Calculated properties

r2SCAN+rVV10 run on acetic acid adsorbed on hydroxylated monoclinic ZrO2(-111), with 4.5 bridging OH per nm², molecular adsorbate, areal density 0.75 nm⁻² (remark: at best metastable, as a reacted form is lower in r2SCAN+rVV10; a bond of the surface opens) finished: shortest interfacial O-Zr bond, adsorbate O to substrate Zr = 2.22 Å, shortest hydrogen-to-acceptor distance, O-H···O, with the H from the adsorbate = 1.35 Å, largest adsorption-induced change in O-H bond length = 0.129 Å, largest adsorption-induced change in C-O bond length = -0.072 Å, largest adsorption-induced change in C-H bond length = 0.002 Å